CdHOBr in P6_3mc, no. 186, +3% biaxial strain in the (0001) plane by r²SCAN → strain perpendicular to the (0001) plane -3.921 %
Ta3Fe3Ni3AlGa2 in Imm2, no. 44 by GGA-PBEsol → volume 12.9 Å^3/atom